At the PBEsol level, Mn₄CoAl₅ (space group P4/mmm, tetragonal) shows an average DOS within approximately ±0.2 eV of the Fermi level of 0.470 states/eV per atom, a spin polarization ratio near the Fermi energy of -27.81 % and a largest atomic spin magnetic moment of 2.231 μ_B.

At the OFR2 level, CaHfPb2O6 (space group F-43m) shows a heat of formation of -2.1 eV per atom.

According to PBEsol, Pt₂Al₃ (space group P3̄m1, trigonal) (uniaxially strained by -2.4% along [0001]) (remark: doubtful) has a strain energy Es of 8.166 meV per atom.

At the PET-OMat-S (machine-learned potential) level, AuCuZn₂ (space group Pmmn, orthorhombic) (biaxially strained by -0.8% in the (001) plane) (remark: without LO-TO splitting) shows a maximum zone-center phonon frequency (no LO-TO splitting) of 200 cm⁻¹.

At the PBEsol level, AuGa₄Sb (space group R3̄m, rhombohedral) shows a heat of formation of -0.1 eV per atom.

According to HSE06, In₅AlAs₂P₄ (space group P1, triclinic) (biaxially strained by +0.5% in the (010) plane) has a maximum distance from As to its first-shell neighbors of 2.653 angstrom and a lattice strain perpendicular to the (010) planes of -0.414 %.

At the r2SCAN level, Ga4AlN2As3 (space group R3m) (+1% uniaxial strain along [1-100]) shows a V/N of 18 Å^3/atom.

According to PBEsol, ScTi₃N₄ (space group P6₃/mmc, hexagonal) (at the lattice parameters of YTi₃N₄) has an average DOS within approximately ±0.4 eV of the Fermi level of 0.394 states/eV per atom, a VRH shear modulus G of 154.6 GPa, a VRH-averaged elastic modulus E of 372.6 GPa, an elastic stiffness c11 of 427.9 GPa, an elastic stiffness c12 of 104.4 GPa and an elastic stiffness c13 of 97.57 GPa.

According to PBEsol, Ru₃Co₂Rh₃ (space group Pmm2, orthorhombic) (under +3% shear between [010] and [001]) has an average DOS within approximately ±0.2 eV of the Fermi level of 1.234 states/eV per atom, a spin polarization ratio near the Fermi energy of 3.50 %, a largest atomic spin magnetic moment of 1.232 μ_B, a strain energy Es of 3.596 meV per atom and a τ of 3.055 GPa.

At the HSE06 level, Ge₂N₂O (space group Cmc2₁, orthorhombic) (uniaxially strained by +0.75% along [100]) shows a maximum distance from O to its first-shell neighbors of 1.754 angstrom and an average strain perpendicular to the loading direction of -0.135 %.

At the OFR2 level, MnPt2 (space group I41/amd) (remark: doubtful: it includes the strain energy of another functional's geometry) shows a heat of formation of -0.4 eV per atom.

According to LAK, ordered Zr₀.₇₅Ti₀.₂₅O₂ (space group P4̄3m, cubic) (remark: doubtful) has a conduction-band effective mass of 3.00 m0.

According to PBEsol, Ag₂NiAu (space group P4/mmm, tetragonal) (under 6 GPa) (remark: doubtful: the average over energy may be far from the value at the Fermi level itself, and can even change the other way) has an average DOS within approximately ±0.2 eV of the Fermi level of 0.590 states/eV per atom.

According to GAM, Ba₃NiO₄ (space group R3̄c, rhombohedral) has a magnetic moment per atom of 0.2 μ_B/atom.

At the HSE06 level, YWN₃ (space group C2/c, monoclinic) (under 2.5 GPa) shows a V/N of 15 Å^3/atom.

At the PBEsol level, NpCuTe₂ (space group P2₁/c, monoclinic) shows an average DOS within approximately ±0.4 eV of the Fermi level of 1.679 states/eV per atom, a spin polarization ratio near the Fermi energy of 97.81 % and a largest atomic spin magnetic moment of 3.895 μ_B.